DFT results

PBEsol gives Cd2Hg3Te5 (I-4m2) (remark: without LO-TO splitting) a top optical phonon of 151 cm⁻¹. PET-OMat-S (machine-learned potential) gives TiCoP (F-43m) (remark: without LO-TO splitting) a top optical phonon of 330 cm⁻¹. PBEsol predicts that trirutile Li2TiF6 (under 3 GPa) (remark: without LO-TO splitting) has a top optical phonon of 715 cm⁻¹. WC predicts that Ti2TaAl (P4/mmm) (remark: without LO-TO splitting) has a top optical phonon of 301 cm⁻¹. r2SCAN gives YSe (Fm-3m) (at the lattice parameters of YPo) (remark: without LO-TO splitting) a top optical phonon of 96 cm⁻¹. LDA gives Ti2ZrCo3 (P4/mmm) (remark: without LO-TO splitting) a top optical phonon of 311 cm⁻¹. SevenNet-l3i5 (machine-learned potential) predicts that Y3FeMg5 (P-62m) (remark: not the ground state; doubtful: it relaxed to a cell whose proportions differ from the given one's by over 8%; without LO-TO splitting) has a top optical phonon of 264 cm⁻¹. HSE06 gives MgSc2Fe (P4/mmm) (+2% biaxial strain in the (001) plane) (remark: without LO-TO splitting) a top optical phonon of 296 cm⁻¹. PET-OMat-S (machine-learned potential) gives Ta7W5 (Cmmm) (remark: without LO-TO splitting) a top optical phonon of 188 cm⁻¹. PET-OMat-S (machine-learned potential) gives La3AuGa5 (P-62m) (remark: without LO-TO splitting) a top optical phonon of 156 cm⁻¹. PBEsol gives PdTlSe (C2/m) (remark: doubtful: it relaxed to a cell whose proportions differ from the given one's by over 8%; without LO-TO splitting) a top optical phonon of 229 cm⁻¹. PET-OMAD-S (machine-learned potential) predicts that WRu6 (Immm) (remark: without LO-TO splitting) has a top optical phonon of 290 cm⁻¹. PET-OMat-S (machine-learned potential) gives TiV3Sn2Ge2 (P3m1) (remark: without LO-TO splitting) a top optical phonon of 310 cm⁻¹. SG4 predicts that Sr3Sc2O6 (I4/mmm) (remark: without LO-TO splitting) has a top optical phonon of 671 cm⁻¹. PBEsol gives GaAl4As2Sb3 (I-4m2) (remark: without LO-TO splitting) a top optical phonon of 352 cm⁻¹. PET-OMAD-S (machine-learned potential) gives Sn2Zn2SeTe3 (I4/mmm) (remark: without LO-TO splitting) a top optical phonon of 144 cm⁻¹. PET-OMat-S (machine-learned potential) gives Sc4Sb2PSe (P4/mmm) (remark: without LO-TO splitting) a top optical phonon of 264 cm⁻¹. PET-OMat-S (machine-learned potential) predicts that Ru5Ni2Si4 (P3m1) (remark: without LO-TO splitting) has a top optical phonon of 366 cm⁻¹. r2SCAN gives CdMnAu2 (Fm-3m) (remark: without LO-TO splitting) a top optical phonon of 151 cm⁻¹. GFN1-xTB (tight binding) predicts that WZrS4 (Cmm2) (remark: doubtful: it relaxed to a cell whose proportions differ from the given one's by over 8%; without LO-TO splitting) has a top optical phonon of 369 cm⁻¹. HSE06 predicts that MgLuCu2 (Cmcm) (remark: without LO-TO splitting) has a top optical phonon of 239 cm⁻¹. HSE06 predicts that Sr4Zn (I4/mmm) (remark: without LO-TO splitting) has a top optical phonon of 108 cm⁻¹. SevenNet-0 (machine-learned potential) gives KIrF6 (R-3m) (remark: without LO-TO splitting) a top optical phonon of 608 cm⁻¹. MACE-MPA-0 (machine-learned potential) gives Mg4Zn4S7Se (P3m1) (remark: without LO-TO splitting) a top optical phonon of 377 cm⁻¹.